| compound | symmetry | case | functional | V/N [Å³/atom] |
|---|---|---|---|---|
| Hf5Al2C3 | R-3m | -3.6% uniaxial strain along [11-20] | DFT (PBE) | 16 |
| GaBNP | P3m1 | at a pressure of 5 GPa | DFT (PBEsol) | 12 |